c-elemental silicon, O(i)-As(Si) pair, charge +1, Cs symmetry, local vibrational mode: the highest of 2, an asymmetric Si-O-Si stretch by PBEsol at r2SCAN's lattice -> harmonic vibrational frequency (64-site supercell, single k-point) 1072 cm⁻¹
alpha-cristobalite SiO2 (101) surface carrying 4.9 × 10¹⁴ single silanols/cm², gain peak (mostly the O-H stretch of hydrogen-bonded OH bonded to Si) in the infrared difference spectrum (after less before, reacting groups only, field normal to the surface, 20 cm-1 line width) of the step O-HfCl3* + NH3 → O-HfCl2(NH2)* + HCl (earlier: HfCl4 binds at O-H and loses Cl as HCl), computational cell 1.6 nm² in area by r2SCAN+rVV10 (remark: such values missed their lab check in r2SCAN+rVV10; the product may have lower forms) -> harmonic frequency ω 3100 cm⁻¹
beta-trisilicon tetranitride, O(i)-O(i) pair, charge -2, C1 symmetry, local vibrational mode: the only one found about its light atoms, an asymmetric N-N-Si stretch by r2SCAN meta-GGA (remark: the defect has a further local mode, which wasn't calculated; may lie within the host's longitudinal optical band) -> harmonic frequency ω 1161 cm⁻¹, ν̃_harm (¹⁴N → ¹⁵N at the defect's N) 1141 cm⁻¹, ω_harm (¹⁴N → ¹⁵N at an N 1.45 Å from the defect N) 1151 cm⁻¹